Calculated properties

Q: What does r²SCAN give for cubic AlIrGe (F4̄3m)?
A: The density is 9.66 g/cm³, the cohesive energy is 5.36 eV/atom and the states at Fermi level is 0.513 per eV per atom.